DFT-HSE06 run on Al2In2SbAs3 (P-4m2), uniaxial [001] strain of +1.5% finished: minimum optical phonon frequency ω_min at the Γ point (imaginary modes negative) = 41.88 cm⁻¹
DFT-PBEsol run on HgCu4 (I4/m), -1% uniaxial strain along [110] finished: minimum optical phonon frequency ω_min at the Γ point (imaginary modes negative) = 108.0 cm⁻¹
DFT-r2SCAN run on Cu2BaP4 (Fddd), at the lattice parameters of BaAu2P4 finished: minimum optical phonon frequency ω_min at the Γ point (imaginary modes negative) = -26.24 cm⁻¹
DFT-HSE06 run on MgSr2Zn (Fm-3m) finished: minimum optical phonon frequency ω_min at the Γ point (imaginary modes negative) = 58.28 cm⁻¹
DFT-r2SCAN run on Ni5Cr (P4/mmm) finished: minimum optical phonon frequency ω_min at the Γ point (imaginary modes negative) = 115.1 cm⁻¹
DFT-PBEsol run on WTaSi2 (Amm2) finished: minimum optical phonon frequency ω_min at the Γ point (imaginary modes negative) = 124.3 cm⁻¹, EPC constant λ = 0.622, electronic mean free path ℓ at 300 K = 3.479 nm
PET-OMat-S (machine-learned potential) run on AlGa3N3As (P3m1), +1.2% shear deformation between [1-100] and [11-20] finished: minimum optical phonon frequency ω_min at the Γ point (imaginary modes negative) = 66.45 cm⁻¹
PET-OMat-S (machine-learned potential) run on chalcopyrite ZnGeAs2, +3.6% isotropic strain within the (110) plane finished: minimum optical phonon frequency ω_min at the Γ point (imaginary modes negative) = 72.19 cm⁻¹
DFT-HSE06 run on Re3Si4 (I4/mmm), at 16 GPa finished: minimum optical phonon frequency ω_min at the Γ point (imaginary modes negative) = 75.98 cm⁻¹
DFT-r2SCAN run on BeMgGe2P4 (I-4), -2% isotropic strain within the (110) plane finished: minimum optical phonon frequency ω_min at the Γ point (imaginary modes negative) = 119.5 cm⁻¹
DFT-HSE06 run on VNb4CN4 (P-6m2) finished: minimum optical phonon frequency ω_min at the Γ point (imaginary modes negative) = 108.7 cm⁻¹
DFT-PBEsol run on GaInTe2 (Pmn21) finished: minimum optical phonon frequency ω_min at the Γ point (imaginary modes negative) = 36.43 cm⁻¹
DFT-PBEsol run on InGa2AsBi2 (I-4m2) (remark: metallic, and in good metals electrons carry most of the heat; the lattice part leaves out scattering by electrons, so may be too high) finished: minimum optical phonon frequency ω_min at the Γ point (imaginary modes negative) = 15.96 cm⁻¹, directionally averaged lattice thermal conductivity κ_L at 300 K = 2.484 W/(m K), lattice thermal conductivity perpendicular to the c axis at 300 K = 2.799 W/(m K), average lattice thermal conductivity of the isotopically pure crystal at 300 K = 2.490 W/(m K)
PET-MAD-S 1.6 (machine-learned potential) run on LiAgK2TeSe (I212121) finished: minimum optical phonon frequency ω_min at the Γ point (imaginary modes negative) = 50.24 cm⁻¹
GFN1-xTB (tight binding) run on Ga3InP3As (R3m), -0.5% isotropic strain within the (0001) plane finished: minimum optical phonon frequency ω_min at the Γ point (imaginary modes negative) = 33.93 cm⁻¹
MEAM (force field) run on Pt3Co (Pm-3m), -1.5% isotropic strain within the (001) plane finished: minimum optical phonon frequency ω_min at the Γ point (imaginary modes negative) = 121.8 cm⁻¹